1. H8CdCuO4Cl4 (space group P-1), neutral Cd interstitial, 36-atom cell: DFT-HSE06 theoretical widest gap in the density of states around EF 3.427 eV, theoretical ε(lowest unoccupied) − ε(highest occupied) 3.427 eV, net spin magnetization integrated over the cell 0.000 μ_B, largest local spin magnetic moment μ_spin 0.000 μ_B